## tungsten mononitride (WN) [P63mc, no. 186], C_N, 1-in-18 replacement
r²SCAN results
substitution energy: 1.41 eV

## SnSi7 [P-43m], In substituting for Si (next to 4 Si), 1 in 28
revTPSS results
remark: doubtful: it includes the strain energy of another functional's geometry
substitution energy: 0.99 eV

## WMo3N4 [Fmm2, no. 42], O_N (next to 5 Mo and 1 W), 1-in-12 replacement
PBE results
remark: doubtful: it includes the strain energy of another functional's geometry
substitution energy: -0.06 eV

## cubic perovskite barium lithium fluoride, Zn_Li, 1-in-8 replacement
PBE+D4 results
substitution energy: 5.66 eV